Calculated properties

Calculations on AuNa2ClBr2 in P3m1, No. 156 with PBE yield a cell volume per atom of 25.6 A^3/atom.

Calculations on a 2D sheet of SnHfSeS3 (-0.8% uniaxial strain in its plane, at right angles to a shortest lattice vector) with PBE yield a unit-cell edge length a of 7.400 Å, a b-axis lattice constant of 12.94 Å, an average nearest-neighbor distance of 2.585 Å, a separation of the outermost nuclei along the surface normal of 3.284 Å, a shortest Sn–neighbor distance in the first coordination shell of 2.581 Å and a maximum distance from Sn to its first-shell neighbors of 2.685 Å.